DFT results

Task: estimate the HISS result for As on Si's site with added H near the HfO2/SiO2/Si0.75Ge0.25(001) interface, with Si0.75Ge0.25 strained to Si (3.1 Å into the Si0.75Ge0.25 from interface 1, its upper (001) face against SiO2) (remark: one site in one model; shallow levels aren't counted; the passivant doesn't stay bonded at the defect).
Answer: most stable defect charge state with the Fermi energy at the valence-band maximum of Si0.75Ge0.25 2 e and favored charge state under n-type-limit conditions, E_F = E_C of Si0.75Ge0.25 0.00 e